Simulation summary

GeScSbTe4 (I-4m2), [001] axis strained uniaxially by +0.75%
functional: DFT (LDA)
strain energy: 0.593 meV atom⁻¹
uniaxial stress σ (positive in tension): 0.836 GPa

Cu2CdTiTe4 (I-42m), [110] axis strained uniaxially by -0.5%
functional: DFT-PBEsol
strain energy: 0.093 meV atom⁻¹
uniaxial stress σ (positive in tension): -0.203 GPa

BiAsSe2Te, sheet, +1% biaxial strain in its plane
functional: PET-OMAD-S (machine-learned potential)
strain energy: 1.211 meV atom⁻¹
average in-plane stress σ2D (+ tensile, − compressive): 0.679 N/m

Si5CGe4 (R3m), uniaxial ε_[1-100] = +3%, ε⊥ = 0
functional: PET-OMAD-S (machine-learned potential)
strain energy: 7.603 meV atom⁻¹
uniaxial stress σ (positive in tension): 4.110 GPa

Ti5V2C2N5 (R3m), -3% isotropic strain within the (0001) plane
functional: PET-OMAD-S (machine-learned potential)
strain energy: 26.46 meV atom⁻¹
direction-averaged in-plane stress σip (positive for tension): -15.90 GPa

ordered MoS1.5Se0.5, isolated sheet, under an in-plane biaxial strain of +0.5%
functional: Stillinger-Weber (force field)
strain energy: 0.588 meV atom⁻¹
average in-plane stress σ2D (+ tensile, − compressive): 0.637 N/m

WC-type NbN, +1.5% isotropic strain within the (0001) plane
functional: SevenNet-0 (machine-learned potential)
strain energy: 8.693 meV atom⁻¹
direction-averaged in-plane stress σip (positive for tension): 8.181 GPa

In4PAs2Sb (Amm2), [010] axis strained uniaxially by +1.6%
functional: MACE-MPA-0 (machine-learned potential)
strain energy: 1.203 meV atom⁻¹
uniaxial stress σ (positive in tension): 0.786 GPa

HfZr3O8 (P1), -4.5% biaxial strain in the (001) plane, other dimensions held
functional: MACE-MPA-0+D3(BJ) (machine-learned potential)
strain energy: 76.14 meV atom⁻¹
direction-averaged in-plane stress σip (positive for tension): -22.87 GPa

Ti6VC2N5 (R3m), +1.5% isotropic strain within the (0001) plane
functional: PET-OMat-S (machine-learned potential)
strain energy: 6.692 meV atom⁻¹
direction-averaged in-plane stress σip (positive for tension): 7.226 GPa

InAl2GaO6 (R3), +1% biaxial strain in the (0001) plane
functional: PBE+D3
strain energy: 2.812 meV atom⁻¹
direction-averaged in-plane stress σip (positive for tension): 4.449 GPa

TiW (Cmmm), +3% uniaxial strain along [010]
functional: EAM (force field)
strain energy: 11.25 meV atom⁻¹
uniaxial stress σ (positive in tension): 7.112 GPa

BaTiO3 (Amm2), -2% isotropic strain within the (100) plane
functional: DFT-PBEsol
strain energy: 7.034 meV atom⁻¹
direction-averaged in-plane stress σip (positive for tension): -4.510 GPa

trigonal Te, uniaxial ε_[1-100] = +1%, ε⊥ = 0
functional: SevenNet-0+D3(BJ) (machine-learned potential)
remark: doubtful: this method may have relaxed the cell to another structure than the given one
strain energy: 0.557 meV atom⁻¹
uniaxial stress σ (positive in tension): 0.554 GPa

cuprite (Cu2O), [111] axis strained uniaxially by -3%
functional: PBE+U
strain energy: 0.544 meV atom⁻¹
uniaxial stress σ (positive in tension): -0.450 GPa

Hf4Al2CN (P-3m1), (0001)-plane biaxial strain: +1.5%, cell clamped out of plane
functional: PET-MAD-S 1.6 (machine-learned potential)
strain energy: 7.550 meV atom⁻¹
direction-averaged in-plane stress σip (positive for tension): 4.871 GPa